Calculated properties

compound; symmetry; system; functional; result
perovskite BaSnO3; -; substitutional potassium on the barium site, substituted fraction x = 1/7; SevenNet-0 (machine-learned potential); energy of substitution 3.8 eV
MgZnSi2N4; P21; -; SevenNet-l3i5 (machine-learned potential); formation energy from the elements -1.0 eV atom⁻¹